Simulation summary

Within PET-OMat-S (machine-learned potential), MnFeCo2Ni4 (C2/m, #12) is found to have a ΔH_f of -0.05 eV atom⁻¹. Zr2GeSiO8 (C2, #5) was studied in HSE06@PBE, where its calculated minimum direct band gap equals 6.370 eV. BiSb (R3m) (+3% biaxial strain in the (11-20) plane) was studied in DFT (PBEsol), where its (11-20) out-of-plane strain equals -1.829 %. B3N2P (Imm2) (-1.6% uniaxial strain along [100]) was studied in DFT (LDA) (remark: doubtful: the gap is so narrow that the bands may be inverted), where its directional harmonic mean hole mass ⟨1/m_h*⟩⁻¹ equals 0.270 m_0.